First-principles data

Compound, Symmetry, System, Theory, Result
ordered Cd0.25Hg0.75S0.25Te0.75, No. 25, +1.5% uniaxial strain along [100], PET-OMAD-S (machine-learned potential), "energy relative to the unstrained cell 0.786 meV/atom; uniaxial stress, positive in tension 0.528 GPa"
Al4Ga4NP7, No. 8, +2.4% shear strain between [001] and [010], PET-OMAD-S (machine-learned potential), energy relative to the unstrained cell 1.561 meV/atom; shear stress 1.115 GPa